According to r2SCAN+rVV10, SiMe4 adsorbed on α-cristobalite SiO2(101) with 4.9 Si-CH3 per nm² (intact molecule, surface coverage 0.61 nm^-2) (remark: not checked against measurements) has an energy of adsorption, negative when adsorption is favorable of -0.30 eV.
According to rev-vdW-DF2, Br in place of one Al atom 4.0 Å below the Al-terminated Al3Ti(110) surface has a Br height above the topmost atoms of the clean surface of -3.95 Å, an off-center displacement of Br of 0.02 Å, a nearest-neighbor Br–Ti distance of 2.58 Å, a nearest-neighbor Br–Al distance of 2.99 Å, a partial charge on Br from Bader analysis of -0.99 e and a maximum atomic displacement d_max in the host of 0.15 Å.